Calculated properties

According to LAK ΔSCF on r²SCAN geometries, an O atom (neighbours In at 2.05 Å (which has 4 O), In at 2.08 Å (5 O), In at 2.13 Å (6 O)) in amorphous InGaZnO4 of low density (5.24 g/cm³) (defect-free, quenched sample 8) (remark: not checked against measurements; a learned potential made the glass) has an O 1s core-level shift (CLS) from the mean O binding energy in the pristine film of -0.20 eV.